Compound & System & Theory & Remark & Result \\
\hline
outward diffusion of F at the Al/Ir-terminated IrAl(110) surface & the most weakly bound atom of an adsorbed layer of 5.9 F atoms/nm² (3 per cell), with the others left on the surface, from its most stable site up to 2.15 Å deep to that on the surface & r²SCAN+rVV10 on rescaled rev-vdW-DF2 geometries & not checked against measurements; a whole plane shifted sideways, so it may depend on the slab's size; the saddle leads to a state with another adatom moved & effective barrier for the overall process, ZPE not included 0.08 eV \\
hydroxylated (111) surface of bixbyite-type Y$_{2}$O$_{3}$, bearing 3.1 bridging OH groups per square nanometre & reaction O-Y(MeCp)2* + H2O → O-Y(MeCp)(OH)* + MeCpH (co-reactant's ligand exchange; following O-H* + Y(MeCp)3 → O-Y(MeCp)2* + MeCpH; the grafted Y is bonded to one O and one OH of the surface), in-plane supercell area 1.94 nm² & r²SCAN+rVV10 & this method missed its lab check on barriers; the barrier may be largely the molecule's release from another site; the path ends above the lowest product, and the step's own rise may be far lower & overall activation energy, largest rise from any state to a later one, with desorption included 1.43 eV \\
alpha-AlF$_{3}$ (01$\bar{1}$2) slab with one surplus AlF$_{3}$ formula unit on the surface & ligand transfer F* + GeCl4 → Cl* + GeFCl3, which hands Cl to the added Al atom (originally bonded to 5 F), 1.92 nm² slab cell & RPBE//r²SCAN+rVV10 & r2SCAN+rVV10 missed its lab check on barriers; a higher saddle may lie on the way; a lower path may exist; the barrier may be largely the molecule's release from another site; the product has a lower form & overall energy barrier, desorption included (largest energy rise from any state to any later state) 1.16 eV \\
outward diffusion of P at the Si-terminated NbSi2(10-12) surface & 1.0 P atoms/nm², from its most stable site up to 2.15 Å deep to that on the surface & BEEF-vdW on rescaled rev-vdW-DF2 geometries & not checked against measurements; a host atom moved far off its site; metastable, as a structure with a displaced host atom lies over 1 eV lower; the saddle leads to a state with a displaced host atom & effective barrier for the overall process, ZPE not included 0.02 eV \\
(101) surface of α-cristobalite SiO$_{2}$ with 4.9 Q³ silanols per nm² & reaction O-H* + LaCp3 → O-La(C5H5)2* + CpH (first ligand exchange), A$_{cell}$ = 1.63 nm² & RPBE//r²SCAN+rVV10 & r2SCAN+rVV10 missed its lab check on barriers; the path ends above the lowest product, and the step's own rise may be far lower & overall activation energy (maximum energy increase from any state to any later state, including desorption) 0.73 eV \\
outward diffusion of O at the Pd(111) surface & the most weakly bound atom of an adsorbed layer of 5.0 O atoms/nm² (3 per cell), with the others left on the surface, from its most stable site 2.15 to 4.3 Å deep to that up to 2.15 Å deep & RPBE on rescaled rev-vdW-DF2 geometries & not checked against measurements & effective barrier for the overall process, ZPE not included 0.85 eV \\
outward diffusion of H at the Al-terminated θ-CuAl2(001) surface & 1.4 H atoms/nm², from its most stable site 2.15 to 5 Å deep to that up to 2.15 Å deep & rev-vdW-DF2 & not checked against measurements & effective barrier for the overall process, ZPE not included 0.28 eV; ZPE correction to E$_{a}$ -0.04 eV; pre-exponential factor k$_{0}$ of the rate coefficient at 300 °C 9.9e+12 s⁻¹ \\
inward diffusion of H at the Ru(10-11) surface & 1.5 H atoms/nm², from its most stable site on the surface to that up to 2.15 Å deep & RPBE on rescaled rev-vdW-DF2 geometries & the same calculation in rev-vdW-DF2 missed its lab check & effective barrier for the overall process, ZPE not included 1.50 eV \\
outward N migration at ferromagnetic Co(0001) & N overlayer of areal density 10.5 nm⁻² (5 atoms per cell), most weakly held atom rising from its optimal site 2.15 to 4.3 Å beneath the surface to its optimal site no more than 2.15 Å beneath it, remainder left adsorbed & r²SCAN+rVV10 on rescaled rev-vdW-DF2 geometries & not checked against measurements & effective barrier for the overall process, ZPE not included 1.49 eV \\
SnO$_{2}$(110) (rutile, fluorinated, F coverage 9.3 nm⁻²) & ligand transfer F* + AlCl(CH3)2 → Cl* + AlF(CH3)2, which hands Cl to a top Sn atom (originally bonded to 5 O and 1 F), 1.29 nm² slab cell & r²SCAN+rVV10 & this method missed its lab check on barriers; a barrierless path may exist; a higher saddle may lie on the way; a lower path may exist; its electronic state is in doubt; other bonds change too; sensitive to the slab's thickness; the path was followed in a higher electronic state; the products lie above the transition state; the saddle covers only part of the step & overall energy barrier, desorption included (largest energy rise from any state to any later state) 1.79 eV \\
hydroxylated monoclinic HfO2(-111), with 2.3 terminal OH and 2.3 bridging OH per nm² & reaction O-H* + VO(OiPr)3 → O-VO(OiPr)2* + iPrOH (first ligand exchange), 1.31 nm² cell & rev-vdW-DF2//r²SCAN+rVV10 & r2SCAN+rVV10 missed its lab check on barriers; includes a rearrangement after desorption & overall activation energy, largest rise from any state to a later one, with desorption included 0.39 eV \\
ZnF$_{2}$(110) surface & ligand transfer F* + AlCl(CH3)2 → Cl* + AlF(CH3)2, which hands Cl to a top Zn atom (originally bonded to 5 F; already with 1 Cl in place of as many F), 1.65 nm² slab cell & ωB97M-V//r²SCAN+rVV10 & r2SCAN+rVV10 missed its lab check on barriers; a higher saddle may lie on the way; a lower path may exist; other bonds change too; the product has a lower form & overall energy barrier, desorption included (largest energy rise from any state to any later state) 2.50 eV \\